DFT results

r2SCAN meta-GGA gives N at the Σ11 (332) symmetric tilt grain boundary about [1-10] in bcc Mo (solute coverage of one atom per 0.93 nm²) (remark: not checked against measurements) a free surface segregation energy of an interstitial solute relative to bulk Mo, solute left in place on cleaving (< 0 when bound) of -2.15 eV.
r²SCAN with HSE06 band edges predicts that As substituting for Sc (AsSc) in C-type scandium oxide (substitutional 8a site bonded to 6 O, mean bond length at the site 2.12 Å, chemical-potential limit that minimises the formation energy, μ_As − μ_As(elemental) = -0.18 eV, μ_Sc − μ_Sc(elemental) = -6.67 eV) (remark: not checked against measurements) has a charge-state +2 formation energy (E_F at the VB maximum) of -4.44 eV, a charge-state +1 formation energy (E_F at the VB maximum) of -1.02 eV, a charge-state 0 formation energy (E_F at the VB maximum) of 1.41 eV and a defect formation enthalpy with the Fermi energy at midgap of 1.25 eV.